{"formula": "Pd2Al", "sg": "Pnma", "case": "Ga substituting for Pd (site 2 of 2), 1 in 16", "xc": "HSE06", "substitution energy E_sub [eV]": 0.37}
{"formula": "Al₆CuPtRu", "sg": "P4mm", "xc": "BEEF-vdW", "calculated electronic band gap [eV]": 0.00}
{"formula": "ε-OTi", "xc": "OFR2", "density of states N(E) averaged over approximately EF ± 0.4 eV [states/eV per atom]": 0.206}
{"formula": "Al₆NbNi₃Ta₂", "sg": "Cm", "xc": "optB88-vdW", "density of states N(E) averaged over approximately EF ± 0.4 eV [states/eV per atom]": 0.642}
{"formula": "As₂Au₄Sr", "sg": "P4₂/mnm", "case": "neutral Au-on-As antisite, 28 atoms/cell", "xc": "r2SCAN", "density of states N(E) averaged over approximately EF ± 0.4 eV [states/eV per atom]": 0.260}
{"formula": "NSi₃Zr₅", "sg": "P6₃/mcm", "xc": "optB88-vdW", "density of states N(E) averaged over approximately EF ± 0.4 eV [states/eV per atom]": 0.449}
{"formula": "BFe₆Si₂", "sg": "P31m", "case": "neutral missing Si atom, 27 atoms/cell", "xc": "HSE06", "density of states N(E) averaged over approximately EF ± 0.4 eV [states/eV per atom]": 0.275, "near-EF spin polarization [%]": -48.85, "total magnetic moment per cell [μB]": 45.44, "highest spin magnetic moment among all atomic sites [μB]": 2.977}
{"formula": "C49 Si₂Ti", "sg": "Cmcm", "case": "Ti-site Mo, 10% Mo doping", "xc": "optB86b-vdW", "density of states N(E) averaged over approximately EF ± 0.4 eV [states/eV per atom]": 0.358}
{"formula": "beta-Si₂W", "case": "Si-site Br, 1 out of 18", "xc": "r2SCAN+rVV10", "remark": "doubtful: it includes the strain energy of another functional's geometry", "substitution energy E_sub [eV]": 5.66}
{"formula": "Cu₂Sc₅", "sg": "C2/c", "xc": "PBEsol", "density of states N(E) averaged over approximately EF ± 0.4 eV [states/eV per atom]": 1.050}
{"formula": "GeRhTi", "case": "(11-20)-oriented slab, approximately 9 Å thick, indexed in the ordered unit cell, with Ir on the outermost Rh sites", "xc": "PBEsol", "density of states N(E) averaged over approximately EF ± 0.2 eV [states/eV per atom]": 0.795}
{"formula": "AgCaSe₄SrY", "sg": "P2/m", "xc": "SCAN", "E_f [eV per atom]": -1.81}